Calculated properties

According to HSE, an O vacancy near the interface of SiO2 on Si3N4 (model 2) (site in the amorphous SiO2 film, 4.2 Å off interface 1, CN = 2 (Si)) (remark: one site in one model; one charge is only metastable; this method missed its lab check) has a (+1/0) charge transition level above the VBM of amorphous SiO2 of 0.44 eV and an E_c − E(+1/0), amorphous SiO2 of 7.03 eV.
At the HSE level, In on Si's site near the interface of amorphous SiO2 on amorphous InGaZnO4 (1.4 Å into the amorphous SiO2 from interface 1, at a site bonded to 4 O) (remark: one site in one model; this method missed its lab check) shows a (0/-1) charge transition level above the VBM of amorphous SiO2 of 1.15 eV and an E_c − E(0/-1), amorphous SiO2 of 6.32 eV.
According to HSE, interstitial O near the interface of SiO2 on the polar faces of GaN (0.2 Å into the GaN from interface 1, the Ga face, (0001), of GaN against SiO2, bonded to 4 Ga at charge +2, bonded to 3 Ga at charge -2) (remark: one site in one model; not converged with the cell's size; its depth differs with its charge; this method missed its lab check) has a (-1/-2) charge transition level above the VBM of amorphous SiO2 of 3.69 eV and an E_c − E(-1/-2), amorphous SiO2 of 3.78 eV.
According to HSE, N on O's site near the interface of SiO2 on the polar faces of Al0.25Ga0.75N (1.2 Å into the amorphous SiO2 from interface 2, the N face, (000-1), of Al0.25Ga0.75N against SiO2, at a site bonded to 2 Si) (remark: one site in one model; includes a wider rearrangement of the stack; not converged with the cell's size; this method missed its lab check) has a (+1/-1) charge transition level above the VBM of amorphous SiO2 of 3.25 eV and an E_c − E(+1/-1), amorphous SiO2 of 4.22 eV.